Computed values

formula	space group	theory	remark	ω<sub>max</sub>(Γ) [cm-1]	measured
LiNb3O8	P21/c	r²SCANh	without LO-TO splitting	920	-
NdTiNbO6	Pna21	r²SCANh	without LO-TO splitting	874	-
MoO3	P-1	r²SCAN	without LO-TO splitting	1027	MoO3 (Pnma): highest zone-centre phonon = 1004 cm⁻¹ (298 K, b_u Mo-O stretch, infrared)
pseudowollastonite (CaSiO<sub>3</sub>)	#15	PBE0	without LO-TO splitting	1178	-
BeBi<sub>2</sub>O<sub>4</sub>	#70	r²SCANh	without LO-TO splitting	766	-
Ca2V2O7	Ima2	r²SCAN	without LO-TO splitting	915	-
KNa2Pb3Mg3In3Se12	I222	r²SCAN	without LO-TO splitting	295	-
TiZr<sub>15</sub>Zn<sub>16</sub>N<sub>32</sub>	#156	r²SCAN	without LO-TO splitting	690	-